Calculated properties

Task: estimate the HSE06 hybrid DFT result for a random alloy of CuGa₀.₆₂₅B₀.₃₇₅Se₂ (I4̄2d, no. 122).
Answer: theoretical gap bowing 1.00 eV